Calculated properties

Formula, Symmetry, Method, Largest phonon frequency in the Brillouin zone [cm-1], Centroid of the phonon DOS [cm-1], Θ_D from the first moment of the phonon DOS [K], Largest frequency gap in the phonon band structure [cm-1], Zero-point energy (ZPE) [meV/atom], Specific heat capacity at constant volume c_V (T = 298 K) [J/(g K)]
double perovskite Sr₂CaWO₆, P2₁/c, r2SCAN meta-GGA, 817, 316, 605, 86, 58.7, 0.404